Simulation summary

Q: What does r2SCAN+rVV10 give for CdHg4Te5 (I-4m2)?
A: The D_calc is 7.43 g cm⁻³, the signed distance to the hull of all other phases (positive above) is 2 meV per atom and the cohesive energy is 1.91 eV per atom.

Q: What does r²SCAN give for PtZr4Si (P4/mcc)?
A: The D_calc is 8.17 g cm⁻³, the signed distance to the hull of all other phases (positive above) is 32 meV per atom, the cohesive energy is 6.30 eV per atom and the N(EF) is 0.90 per eV per atom.

Task: estimate the r²SCAN result for CuPd2La (I4/mmm).
Answer: D_calc 9.27 g cm⁻³, signed distance to the hull of all other phases (positive above) 186 meV per atom, cohesive energy 4.49 eV per atom and N(EF) 0.29 per eV per atom

Task: estimate the r2SCAN+rVV10 result for Pb2GaSb (I-42d).
Answer: D_calc 7.22 g cm⁻³, signed distance to the hull of all other phases (positive above) 227 meV per atom, cohesive energy 2.88 eV per atom and N(EF) 0.12 per eV per atom

Q: What does r²SCAN give for CuHf4Ge4 (Pnma)?
A: The D_calc is 11.19 g cm⁻³, the signed distance to the hull of all other phases (positive above) is 63 meV per atom, the cohesive energy is 5.57 eV per atom and the N(EF) is 0.44 per eV per atom.

Q: What does r²SCAN give for ZnCdSeS (R3m)?
A: The D_calc is 5.01 g cm⁻³, the signed distance to the hull of all other phases (positive above) is 86 meV per atom and the cohesive energy is 2.79 eV per atom.

Task: estimate the r²SCAN result for Zn2GeTe4 (I-42m).
Answer: D_calc 5.46 g cm⁻³, signed distance to the hull of all other phases (positive above) 13 meV per atom and cohesive energy 2.61 eV per atom

Q: What does PBEsol give for Ga2Al4O9 (C2/m)?
A: The D_calc is 4.45 g cm⁻³ and the signed distance to the hull of all other phases (positive above) is 17 meV per atom.

Task: estimate the r2SCAN+U result for NiPr2BaO5 (Immm).
Answer: D_calc 6.78 g cm⁻³ and signed distance to the hull of all other phases (positive above) -20 meV per atom

Q: What does r2SCAN+rVV10 give for TlTeS (P1)?
A: The D_calc is 6.71 g cm⁻³, the signed distance to the hull of all other phases (positive above) is 33 meV per atom and the cohesive energy is 2.86 eV per atom.

Q: What does r2SCAN+rVV10 give for Ti3HfN4 (Cmmm)?
A: The D_calc is 7.84 g cm⁻³, the signed distance to the hull of all other phases (positive above) is 32 meV per atom, the cohesive energy is 7.07 eV per atom and the N(EF) is 0.41 per eV per atom.

Q: What does r²SCAN give for Al72AgLa23 (P-6m2)?
A: The D_calc is 4.07 g cm⁻³, the signed distance to the hull of all other phases (positive above) is 31 meV per atom, the cohesive energy is 4.10 eV per atom and the N(EF) is 0.32 per eV per atom.

Task: estimate the r2SCAN+rVV10 result for V4Mn3GdO12 (Im-3).
Answer: D_calc 5.88 g cm⁻³, signed distance to the hull of all other phases (positive above) 2 meV per atom and cohesive energy 6.11 eV per atom

Q: What does r²SCAN give for ScSmSi (I4/mmm)?
A: The D_calc is 5.20 g cm⁻³, the signed distance to the hull of all other phases (positive above) is -29 meV per atom and the N(EF) is 0.52 per eV per atom.

Task: estimate the LDA result for ScB4 (P4/mbm).
Answer: D_calc 3.25 g cm⁻³, signed distance to the hull of all other phases (positive above) 58 meV per atom and N(EF) 0.12 per eV per atom

Task: estimate the r²SCAN result for ZnRuO4 (P2/c).
Answer: D_calc 6.01 g cm⁻³, signed distance to the hull of all other phases (positive above) 45 meV per atom and cohesive energy 4.31 eV per atom

Q: What does r²SCAN give for KPaO3 (Pm-3m)?
A: The D_calc is 6.39 g cm⁻³, the signed distance to the hull of all other phases (positive above) is -63 meV per atom and the cohesive energy is 6.52 eV per atom.

Task: estimate the r²SCAN result for KTb2CuS4 (Cmcm).
Answer: D_calc 4.98 g cm⁻³ and signed distance to the hull of all other phases (positive above) -25 meV per atom

Q: What does r²SCAN give for Rh5W (Cmmm)?
A: The D_calc is 13.80 g cm⁻³, the signed distance to the hull of all other phases (positive above) is 0 meV per atom, the cohesive energy is 6.06 eV per atom and the N(EF) is 0.71 per eV per atom.

Task: estimate the r²SCAN result for CoMn3Si4 (R3).
Answer: D_calc 6.07 g cm⁻³, signed distance to the hull of all other phases (positive above) 44 meV per atom, cohesive energy 4.47 eV per atom and N(EF) 0.37 per eV per atom

Q: What does r²SCAN give for Ti2W2C3 (C2/m)?
A: The D_calc is 10.54 g cm⁻³, the signed distance to the hull of all other phases (positive above) is 57 meV per atom, the cohesive energy is 7.46 eV per atom and the N(EF) is 0.32 per eV per atom.

Task: estimate the r²SCAN result for GaY2Te (Cmcm).
Answer: D_calc 5.87 g cm⁻³, signed distance to the hull of all other phases (positive above) 8 meV per atom, cohesive energy 4.53 eV per atom and N(EF) 0.59 per eV per atom

Task: estimate the r²SCAN result for InRu3V2 (P4/mmm).
Answer: D_calc 9.95 g cm⁻³, signed distance to the hull of all other phases (positive above) -11 meV per atom, cohesive energy 5.41 eV per atom and N(EF) 0.76 per eV per atom

Q: What does r²SCAN give for Pt2Ni5 (C2/m)?
A: The D_calc is 13.45 g cm⁻³, the signed distance to the hull of all other phases (positive above) is 17 meV per atom, the cohesive energy is 5.02 eV per atom and the N(EF) is 1.06 per eV per atom.